At the harmonic transition-state theory on rev-vdW-DF2 level, the reaction Ir(EtCp)(chd)* → Ir(cyclo[CH2CHCHCHCHCH])(EtCp)* + H* on Ir(111) precovered with 5.6 CO per nm² (1.61 nm² cell, chd: 1,3-cyclohexadiene) (remark: this method missed its lab check on clean surfaces' barriers; any barrier to entering the layer is left out; may be too fast, as any rise to the separated fragments isn't counted) shows a log10 of the reactive sticking coefficient at 300 °C, neglecting site blocking by the layer of -0.1.